Computed values

When an O atom (bonded to 1 In and 2 Ga; 3.31 Å from the defect) at an O vacancy holding one H (charge +1; as H on metal; the missing O was bonded to 3 Ga; nearest metals Ga at 1.8 Å, Ga at 2.0 Å, Ga at 2.5 Å, Ga at 3.4 Å and In at 3.6 Å) in amorphous mixed oxide of indium, gallium and zinc in the atomic proportions 1:4:1 is calculated with r2SCAN (remark: such values missed their lab check; a learned potential made the glass), the quadrupole coupling C_Q of ¹⁷O is 5.66 MHz and the field-gradient asymmetry η is 0.25. We ran HSE06 ΔSCF on r2SCAN geometries on a Zn atom (neighbours O at 1.95, 1.95 and 2.03 Å; H at 1.66 Å; nearest metal Ga at 2.90 Å; 1.66 Å from the defect) at an O vacancy holding two H (charge 0; as two H on metals; the missing O was bonded to 1 In and 2 Zn; nearest metals Zn at 2.0 Å, In at 2.0 Å, Zn at 2.3 Å, In at 3.2 Å and Ga at 3.5 Å) in amorphous In-Ga-Zn oxide (In:Ga:Zn = 3:1:2) (remark: not checked against measurements; a learned potential made the glass) and found that its core-level Zn 2p binding-energy shift (relative to its element's mean in the defect-free film) is 0.49 eV. When AlN (wurtzite), Sr content 4.17% and Si content 4.17% of cation sites (stress-free, one Al44Sr2Si2N48 SQS, homogeneous ferroelectric reversal along the path through the layered-hexagonal nonpolar reference) is calculated with LDA (remark: the same calculation in r2SCAN+rVV10 missed its lab check; real films switch at far lower fields), the intrinsic coercive field from the path's steepest slope (forward) is 31.6 MV/cm and the intrinsic coercive field from the path's steepest slope (backward) is 32.4 MV/cm. When a Cu_Sn center in rutile tin dioxide (space group P42/mnm) (RTA at 300 K, q = -1, S = 2/2, n_def = 1×10²⁰ cm⁻³, without phonon–carrier scattering) is calculated with HSE06 (partly with r2SCAN force constants) + T-matrix and Boltzmann transport (remark: the same calculation in r2SCAN missed its lab check on dopants that give free carriers; the defect's scattering is probably a little low; leaves out scattering by the defect's spin or reorientation), the phonon frequency (below which 50% of the heat is carried) is 2.8 THz and the phonon mean free path (below which 50% of the heat is carried) is 83 nm.